## ordered PbS$_{0.5}$Se$_{0.5}$(10$\bar{1}$0) surface (space group R$\bar{3}$m), film 6.1 angstroms in thickness
GGA-PBE results
ionization potential: 4.24 eV